DFT results

Compound; Space group; Functional; Result
Ba4Fe4O9; P2/m; r2SCAN+U; "highest magnetic moment on any atom 3.82 Bohr magnetons; magnetisation μ0M 0.00 T; energetic preference for ferromagnetism over the lowest-lying alternative ordering -175 meV per magnetic atom"
NiScO2; R-3m; r2SCAN+U; calculated minimum direct energy gap 1.86 eV
cubic intermetallic LiZrIrPb; F4̄3m; DFT-r2SCAN; magnetization M 0.0 μB per atom
orthorhombic vanadium(II) fluoride; P2₁2₁2; a study of an altermagnet's splitting in HSE06 (with r2SCAN+U's k-mesh correction); mean altermagnetic spin-splitting energy calculated with the HSE06 hybrid functional 0.008 eV